Calculated properties

WPt2Co in Cmcm, at 6 GPa by v2-sregTM -> density of states within about 0.2 eV of the Fermi level 0.831 states/eV per atom, spin polarisation near the Fermi level -41.98 %, largest spin moment on one atom 0.695 μB
AsCa₂Cu₃ in #166 by r2SCAN -> density of states within about 0.2 eV of the Fermi level 0.535 states/eV per atom
Ag₄Ca₂In₃Mg in #115 by PBEsol+D3(BJ) -> density of states within about 0.2 eV of the Fermi level 0.539 states/eV per atom
Nb₂NiPt in #10, (001) biaxial strain, ε = -0.75% by PBEsol -> density of states within about 0.2 eV of the Fermi level 0.948 states/eV per atom, energy relative to the unstrained cell 2.468 meV/atom, mean in-plane stress, positive in tension -3.221 GPa
AgNi₃Pt₂ in #8, with the lattice vectors of Ru₃Pt₂Ag by r2SCAN -> density of states within about 0.2 eV of the Fermi level 0.803 states/eV per atom, spin polarisation near the Fermi level -62.48 %, largest spin moment on one atom 1.009 μB
Ag₂BaGe₂ in #139, +2.4% strain applied along the [100] axis by r2SCAN -> density of states within about 0.2 eV of the Fermi level 0.364 states/eV per atom, energy relative to the unstrained cell 3.210 meV/atom, uniaxial stress, positive in tension 1.988 GPa
Mn₂SiV in #123 by PBEsol -> density of states within about 0.2 eV of the Fermi level 0.830 states/eV per atom, mean Fermi velocity 2.390 10⁵ m/s, spin polarisation near the Fermi level -48.62 %, largest spin moment on one atom 0.523 μB, magnetocrystalline anisotropy (positive for an easy axis) 0.012 meV/atom, magnetocrystalline anisotropy per volume (positive for an easy axis) 0.171 MJ/m³
TiAlO3 in R-3 by r²SCAN-L -> density of states within about 0.2 eV of the Fermi level 0.406 states/eV per atom, spin polarisation near the Fermi level 100 %, largest spin moment on one atom 0.851 μB
Al₂Pd₃Sn₃ in #166 by HSE06 -> density of states within about 0.2 eV of the Fermi level 0.325 states/eV per atom
Ba2Cu2PAs in P-6m2 by r2SCAN -> density of states within about 0.2 eV of the Fermi level 0.098 states/eV per atom
Zr3Ti3GaBi2 in P-62m, +0.8% biaxial strain in the (0001) plane by r2SCAN -> density of states within about 0.2 eV of the Fermi level 0.293 states/eV per atom, energy relative to the unstrained cell 1.504 meV/atom, mean in-plane stress, positive in tension 1.624 GPa
KNp₂Se₆ in #71 by r²SCAN-L -> density of states within about 0.2 eV of the Fermi level 0.425 states/eV per atom, spin polarisation near the Fermi level 77.37 %, largest spin moment on one atom 3.202 μB
NiCo4Ge2 in R-3m, +0.75% biaxial strain in the (0001) plane by BEEF-vdW -> density of states within about 0.2 eV of the Fermi level 0.953 states/eV per atom, spin polarisation near the Fermi level -35.70 %, largest spin moment on one atom 0.641 μB
RhRu₇ in #225 by PBEsol -> density of states within about 0.2 eV of the Fermi level 0.973 states/eV per atom
AlRhRu₂ in #123 by optPBE-vdW -> density of states within about 0.2 eV of the Fermi level 1.329 states/eV per atom, mean Fermi velocity 2.873 10⁵ m/s, shear modulus (Hill average) 79.36 GPa, Young's modulus (Hill average) 213.3 GPa, elastic constant C11 392.5 GPa, elastic constant C12 99.40 GPa
Ru₃Ta in #139, with the lattice vectors of TaAl₃ by LDA -> density of states within about 0.2 eV of the Fermi level 1.256 states/eV per atom, mean Fermi velocity 3.634 10⁵ m/s